Computed values

MoSi2-type AlAu2
functional: HSE06
calculated E_gap: 0.00 eV
experiment: AlAu2 (phase not stated): band gap 0 eV (metallic, no gap)

ordered Zn0.75Cd0.25 in Pm-3m
functional: r²SCAN
remark: doubtful
Fermi velocity averaged over the Fermi surface: 13.50 10⁵ m/s

Mg2ZnAs2 in P3m1
functional: TASK
calculated smallest direct gap: 1.946 eV

TiWSSe3 in P3m1
functional: LDA
formation energy from the elements: -0.89 eV per atom

WRu2Zn in Fm-3m, at 7.5 GPa
functional: HSE06
average volume per atom: 13.6 Å3/atom

Na2Li2SnO4 in C2/m
functional: PBEsol
lowest ω_opt(Γ) (< 0 if imaginary): 150.2 cm⁻¹
mean electronic dielectric constant ε∞: 3.214
static refractive index n(0) averaged over directions: 1.793

InGe2NbO8 in I-4m2
functional: PBEsol
εs: 17.5

Sn5S2Se3 in I4/mmm, on the lattice of Pb5S2Se3
functional: PET-MAD-S 1.6 (machine-learned potential)
lowest ω_opt(Γ) (< 0 if imaginary): -109.3 cm⁻¹